{"formula": "near-interface C dangling bond with three Si back-bonds at Al₂O₃/4H-SiC(0001)", "case": "1.0 Å into the 4H-SiC from interface 2, the C face, (000-1), of 4H-SiC against Al2O3, total charge 0, reaction: among the atoms of C• + H2, a step that breaks C-H and Al-H and forms C-H, Al-H and Al-H", "xc": "RPBE", "remark": "one path at one site in one model; an end point may not be fully relaxed; the path dips below its start; the same calculation in HSE06 missed its lab check", "ΔEIS vs. DB⁰ + H₂(g) [eV]": 1.67}
{"formula": "a Si dangling bond (backed by two Si and one O) near the interface of HfO2/SiO2 on Si(001) (model 2)", "case": "0.5 Å into the Si from interface 1, the upper (001) face of Si against SiO2, total charge 0, reaction: Si• + H2 → Si-H + H", "xc": "r2SCAN+rVV10", "remark": "one path at one site in one model; the released atom ends up bonded, not free; the same calculation in HSE06 missed its lab check", "ΔEIS vs. DB⁰ + H₂(g) [eV]": -0.13, "TS energy referenced to the separated reactants, neutral dangling bond and gas-phase H₂ [eV]": 0.65, "EFS relative to neutral DB + H₂(g) [eV]": -1.13, "ΔE_rxn (separated reactants → separated products) [eV]": 0.99}
{"formula": "SiO₂ on Si(001), model 3", "case": "Si dangling bond (backed by three Si, a model of the Pb1 centre) near the interface, 1.0 Å into the Si from interface 1, total charge 0, reaction: Si• + H2 → Si-H + H", "xc": "HISS", "remark": "one path at one site in one model; the same calculation in HSE06 missed its lab check", "ΔEIS vs. DB⁰ + H₂(g) [eV]": 0.12, "TS energy referenced to the separated reactants, neutral dangling bond and gas-phase H₂ [eV]": 1.32, "EFS relative to neutral DB + H₂(g) [eV]": 1.16, "ΔE_rxn (separated reactants → separated products) [eV]": 1.15}
{"formula": "a Si dangling bond (backed by three C) near the interface of SiO2 on the polar faces of 4H-SiC (model 2)", "case": "0.7 Å into the 4H-SiC from interface 1, the Si face, (0001), of 4H-SiC against SiO2, total charge 0, reaction: Si• + H2 → Si-H + H", "xc": "HISS", "remark": "one path at one site in one model; the same calculation in HSE06 missed its lab check", "ΔEIS vs. DB⁰ + H₂(g) [eV]": 0.49, "TS energy referenced to the separated reactants, neutral dangling bond and gas-phase H₂ [eV]": 1.09, "EFS relative to neutral DB + H₂(g) [eV]": 0.99, "ΔE_rxn (separated reactants → separated products) [eV]": 0.69}
{"formula": "Ga dangling bond back-bonded to three N atoms near the interface of SiO₂ on the polar faces of GaN", "case": "0.7 Å into the GaN from interface 1, the Ga face, (0001), of GaN against SiO2, total charge 0, reaction: Ga• + H2 → Ga-H + H", "xc": "LC-ωPBE", "remark": "one path at one site in one model; the released atom ends up bonded, not free; the reactants have a lower arrangement; not checked against measurements", "ΔEIS vs. DB⁰ + H₂(g) [eV]": 0.53}
{"formula": "an N dangling bond (backed by two Si) near the interface of Si3N4 on the polar faces of GaN", "case": "5.5 Å into the amorphous Si3N4 from interface 1, the Ga face, (0001), of GaN against Si3N4, total charge 0, reaction: N• + H2 → N-H + H", "xc": "HISS", "remark": "one path at one site in one model; an end point may not be fully relaxed; not checked against measurements", "ΔEIS vs. DB⁰ + H₂(g) [eV]": 1.08, "ΔE_rxn (separated reactants → separated products) [eV]": -0.37}
{"formula": "a Si dangling bond (backed by two Si and one O) near the interface of Hf0.5Zr0.5O2/SiO2 on Si(001)", "case": "0.5 Å into the Si from interface 4, the lower (001) face of Si against SiO2, total charge 0, reaction: Si• + H2 → Si-H + H", "xc": "HSE06", "remark": "one path at one site in one model; the released atom ends up bonded, not free; this method missed its lab check", "ΔEIS vs. DB⁰ + H₂(g) [eV]": -0.11, "TS energy referenced to the separated reactants, neutral dangling bond and gas-phase H₂ [eV]": 0.93, "EFS relative to neutral DB + H₂(g) [eV]": -0.49, "ΔE_rxn (separated reactants → separated products) [eV]": 0.89}
{"formula": "an N dangling bond (backed by three Ga) near the interface of Al2O3 on GaN(0001)", "case": "1.1 Å into the GaN from interface 2, the N face, (000-1), of GaN against Al2O3, total charge 0, reaction: N• + H2 → N-H + H", "xc": "RPBE", "remark": "one path at one site in one model; the start was held apart, and is no minimum; the released atom ends up bonded, not free; not checked against measurements", "ΔEIS vs. DB⁰ + H₂(g) [eV]": 1.05}
{"formula": "Si dangling bond with two N and one O back bonds near the Si(001)/Si₂N₂O interface", "case": "3.5 Å into the amorphous Si2N2O from interface 1, total charge 0, reaction: Si• + H2 → Si-H + H", "xc": "RPBE", "remark": "one path at one site in one model; not checked against measurements", "ΔEIS vs. DB⁰ + H₂(g) [eV]": 0.94, "TS energy referenced to the separated reactants, neutral dangling bond and gas-phase H₂ [eV]": 1.25, "EFS relative to neutral DB + H₂(g) [eV]": 1.25, "ΔE_rxn (separated reactants → separated products) [eV]": 0.73}
{"formula": "Si3≡Si• dangling bond near the HfO₂/Si(001) interface", "case": "0.6 Å into the Si from interface 1, the upper (001) face of Si against HfO2, total charge 0, reaction: Si• + H2 → Si-H + H", "xc": "LC-ωPBE", "remark": "one path at one site in one model; the released atom ends up bonded, not free; the same calculation in HSE06 missed its lab check", "ΔEIS vs. DB⁰ + H₂(g) [eV]": 0.35, "TS energy referenced to the separated reactants, neutral dangling bond and gas-phase H₂ [eV]": 1.42, "EFS relative to neutral DB + H₂(g) [eV]": 0.70, "ΔE_rxn (separated reactants → separated products) [eV]": 1.10}
{"formula": "Ge dangling bond with mixed back-bonding (two Si, one Ge) near SiO₂-covered relaxed Si₀.₇₅Ge₀.₂₅(001)", "case": "0.9 Å into the Si0.75Ge0.25 from interface 1, total charge 0, reaction: Ge• + H2 → Ge-H + H", "xc": "r2SCAN+rVV10", "remark": "one path at one site in one model; the released atom ends up bonded, not free; an end point may not be fully relaxed; the same calculation in HSE06 missed its lab check", "ΔEIS vs. DB⁰ + H₂(g) [eV]": -0.10, "TS energy referenced to the separated reactants, neutral dangling bond and gas-phase H₂ [eV]": 1.17, "EFS relative to neutral DB + H₂(g) [eV]": 0.66, "ΔE_rxn (separated reactants → separated products) [eV]": 1.33}
{"formula": "Si4O5N2 on Si(001)", "case": "Si dangling bond (backed by three Si, a centre of the Pb family) near the interface, 0.9 Å into the Si from interface 1, total charge 0, reaction: Si• + H2 → Si-H + H", "xc": "RPBE", "remark": "one path at one site in one model; the released atom ends up bonded, not free; the reactants have a lower arrangement; the same calculation in HSE06 missed its lab check", "ΔEIS vs. DB⁰ + H₂(g) [eV]": 0.97}